Simulation summary

| Compound | System | Theory | Remark | Result |
|---|---|---|---|---|
| Pd ad-cluster of 2 atoms on Cu(111) | lowest flat-lying form | r2SCAN+rVV10 | - | shortest Pd-Pd distance within the cluster 2.69 Å; shortest distance to a surface Cu atom 2.45 Å; net Bader charge on the cluster -0.38 e; net Hirshfeld spin moment on the cluster 0.0 μB; adhesion energy against the free cluster frozen in this shape (positive if bound) 6.09 eV |
| fluorosilicate glass (SiOF) with 7% F (modelled as Si36F8O68) | one HF molecule, at one cell's bottleneck, in a ring of 8 Si and 8 O atoms, centred 2.23 Å from the nearest atom of the undisturbed glass, closest contact H to O 1.76 Å, at the transition state | r2SCAN+rVV10 | the glass is a bond-switching model | harmonic wavenumber of the guest with the glass held still (highest mode) 3750 cm-1; harmonic wavenumber of the guest with the glass held still (2nd highest mode) 640 cm-1; harmonic wavenumber of the guest with the glass held still (3rd highest mode) 550 cm-1; harmonic wavenumber of the guest with the glass held still (4th highest mode) 230 cm-1; harmonic wavenumber of the guest with the glass held still (5th highest mode) 150 cm-1 |